Simulation summary

| Formula | Space group | Case | Functional | Remark | Electron affinity χ [eV] |
|---|---|---|---|---|---|
| CaGa2As2 (11-20) | No. 166 | film thickness 8.1 Å | DFT-PBEsol | - | 3.5 |
| Sn2SeS3 | - | 2D sheet | DFT-PBE | - | 5.3 |
| CaZnF4 (010) | No. 65 | film thickness 14.1 Å | vdW-DF-cx | - | 3.3 |
| Cd2ZnTe3 | P3m1 | (11-20) surface, 4.6 Å film | DFT-PBE | - | 3.4 |
| Al2O3 | - | thin (100)-oriented layer, thickness of about 12 Å, with substitution of the outermost Al by Ga | HSE06@PBE | - | 3.2 |
| Pb2SnSe3 (100) | No. 71 | film thickness 4.3 Å | r²SCAN+rVV10 | - | 3.3 |
| CdGeI4 | No. 6 | 2D sheet, 3L | DFT (LDA) | - | 4.3 |
| thortveitite-type Mg2As2O7 (110) | - | film thickness 15.5 Å | DFT-r2SCAN | doubtful: the cells may differ in a second way, such as a distortion that only some of them made, so their differences needn't come from the stated change | 4.3 |
| In2GaP3 | P3m1 | (11-20) surface, 8.1 Å film | HSE06@PBE | - | 3.7 |
| Al2CS (11-20) | No. 156 | film thickness 6.9 Å | DFT-PBE | - | 3.3 |
| HfZrSe4 | No. 12 | 2D sheet, 2L | optB88-vdW | - | 5.4 |
| Cd2HgSeTe2 | P3m1 | (11-20) surface, 9.0 Å film | DFT-PBEsol | - | 4.2 |